Simulation summary

compound  system  functional  remark  result
breakdown of SiHCH2CHCH2 already adsorbed on Ni/Si-terminated NiSi(111) into CH2CHCH2* and SiH*  -  RPBE//rev-vdW-DF2  not checked against measurements; the surface itself rearranges  ΔE_rxn (species adsorbed separately) -0.76 eV
SiH2Cl(ads) → SiHCl(ads) + H(ads) on the Cu(111) surface  -  RPBE//rev-vdW-DF2  not checked against measurements  ΔE_rxn (species adsorbed separately) 0.02 eV
Co(CO)3(NO)* → Co(CO)2(NO)* + CO* on Si/CoSi2(111) (Si-terminated substrate, 16.1 added Si/nm²)  A = 1.12 nm²  r²SCAN+rVV10//rev-vdW-DF2  this method puts whole depositions too far uphill  ΔE_rxn (species adsorbed separately) 0.61 eV
the reaction SiHOC(CH3)(CHC(CH3)(O))* → SiOC(CH3)(CHC(CH3)(O))* + H* on Mo(321)  -  rev-vdW-DF2  not checked against measurements  ΔE_rxn (species adsorbed separately) -0.64 eV
Ru(0001) with 1.0×10¹⁴ cm⁻² O adsorbed on the terrace  etch step *RuO3 + *O → RuO4(g) (the Ru is an adatom, and takes O from the terrace), cell area 1.01 nm²  r²SCAN+rVV10  not checked against measurements  E_rxn to the isolated products 6.23 eV; reaction energy to the adsorbed products, before desorption 0.88 eV; energy of the desorbed gaseous product relative to its adsorbed state 5.35 eV
2×1-reconstructed Si(100) with both atoms of each dimer terminated by one Cl apiece  reaction SiH3Cl → SiH3* + Cl* (opening one of the surface's Si-Si bonds), supercell area of 1.18 nm²  HSE06-D3(BJ)//r²SCAN+rVV10  not checked against measurements  E(adsorbed products) − E(separated reactants) 1.47 eV
CH2C* dissociation into CH2* and C* on the Al-terminated γ-TiAl(110) surface  -  r²SCAN+rVV10//rev-vdW-DF2  not checked against measurements; the slab's lower magnetic state isn't used  ΔE_rxn (species adsorbed separately) -0.41 eV
*TiBr → *Ti + *Br on TiSi2(021) (C49 phase, Si-terminated, a < c < b)  -  r²SCAN+rVV10//rev-vdW-DF2  this method puts whole depositions too far uphill  ΔE_rxn (species adsorbed separately) 0.61 eV
reaction dmap* → CH3N(CH3)CH2C(CH3)O* + H* on Al-terminated θ-CuAl2(001)  dmap: 1-dimethylamino-2-propoxide  optB88-vdW//rev-vdW-DF2  not checked against measurements  ΔE_rxn (species adsorbed separately) 0.25 eV
the reaction WO2Cl2* + H* → WO2Cl* + HCl* on Si-terminated tetragonal WSi2(112)  -  RPBE//rev-vdW-DF2  this method puts whole depositions too far uphill  ΔE_rxn (species adsorbed separately) 0.75 eV
reaction SiClI* → SiCl* + I* on Si-terminated ZrSi2(021) (axes c < a < b)  -  optB88-vdW//rev-vdW-DF2  not checked against measurements  ΔE_rxn (species adsorbed separately) -0.94 eV
amorphous Si3N4 with surface densities of 4.3 NH2 and 4.3 NH per nm²  reaction N-H* + AlEt3 → N-AlEt2* + C2H6 (AlEt3 = triethylaluminium), supercell area of 1.16 nm²  ωB97M-V//r²SCAN+rVV10  not checked against measurements; its edge-sharing tetrahedra may be unusually reactive; one patch of a glass that a learned potential made; the slab has a lower form  E(adsorbed products) − E(separated reactants) -1.99 eV; ΔE, separated reactants → separated products -1.72 eV; overall reaction energy, separated reactants to separated products (annealed surface) -2.41 eV; energy cost of desorbing the volatile by-product 0.27 eV
amorphous HfO2 with 6.7 OH per 100 Å² of surface  reaction Hf(NMe2)4 → HfC8H24N4(H)* (in which the surface's O-H bond parts, with what it took from the surface in brackets; Hf(NMe2)4 = tetrakis(dimethylamido)hafnium) at a full inhibitor layer of (diethylamino)trimethylsilane (bound by SiMe3(NEt2) + H* → SiC3H9* + C4H11N; 2.5 per nm²), supercell area of 1.19 nm²  r²SCAN+rVV10  not checked against measurements; a product has no bond to the surface, and might desorb; one patch of a glass that a learned potential made  E(adsorbed products) − E(separated reactants) -0.78 eV
the reaction CF4* → CF3* + F* on Ir(211)  -  optB88-vdW//rev-vdW-DF2  not checked against measurements  ΔE_rxn (species adsorbed separately) -0.99 eV
the reaction Ni(CH2CHCH)* → Ni* + CH2CHCH* on Ni(111)  -  optB88-vdW//rev-vdW-DF2  this method puts whole depositions too far uphill  ΔE_rxn (species adsorbed separately) 0.16 eV
dissociation of H from adsorbed AlH2(N(CH3)2), leaving AlH(N(CH3)2)* with H* also adsorbed, on the Al-terminated (110) facet of Al3Ta  -  optB88-vdW//rev-vdW-DF2  this method puts whole depositions too far uphill  ΔE_rxn (species adsorbed separately) 0.69 eV
(100)-(2×1) Si0.5Ge0.5 with one Cl on each dimer atom  etch step (*Ge)(*Si)SiCl2 + H(g) → (*Ge)SiHCl2 + *Si• (H• breaking the Si-Si back bond; once the site has reacted with 1 Cl2), cell area 1.22 nm²  r²SCAN+rVV10  not checked against measurements; includes the strain of a crowded layer; one random arrangement of the alloy  reaction energy relative to the separated reactants, at the most favorable site found -2.15 eV
the reaction Rh(PF3)2* → Rh(PF3)* + PF3* on Rh(211)  -  rev-vdW-DF2  this method puts whole depositions too far uphill  ΔE_rxn (species adsorbed separately) -0.12 eV
dissociation of adsorbed RuI3 into adsorbed RuI2 and adsorbed I on the Ru/Si-terminated (110) surface of CsCl-type RuSi  -  optB88-vdW//rev-vdW-DF2  this method puts whole depositions too far uphill  ΔE_rxn (species adsorbed separately) -0.06 eV
pristine W(110)  reaction Ru(tmm)(CO)3 → Ru(tmm)(CO)2* + CO* (Ru(tmm)(CO)3 = tricarbonyl(trimethylenemethane)ruthenium), supercell area of 1.13 nm²  optB88-vdW//r²SCAN+rVV10  not checked against measurements  reaction energy to the adsorbed products relative to the separated reactants (annealed surface) -5.12 eV
the reaction Si2H6* + I* → SiH3SiH2* + HI* on Si-terminated tetragonal MoSi2(112)  -  optB88-vdW//rev-vdW-DF2  not checked against measurements  ΔE_rxn (species adsorbed separately) 0.67 eV
surface decomposition of SiBr3Cl* to SiBr3* + Cl* on the Si termination of Mo3Si(110)  -  optB88-vdW//rev-vdW-DF2  not checked against measurements  ΔE_rxn (species adsorbed separately) -1.36 eV
the reaction Ta((CH3)3CN)(N(CH3)2)2* → Ta(N(CH3)2)2* + (CH3)3CN* on Si-terminated TaSi2(10-12)  -  rev-vdW-DF2  this method puts whole depositions too far uphill  ΔE_rxn (species adsorbed separately) -0.18 eV
elementary step CCCC* → 2C2* on IrAl(110) (Al/Ir-terminated)  -  optB88-vdW//rev-vdW-DF2  not checked against measurements  ΔE_rxn (species adsorbed separately) -0.74 eV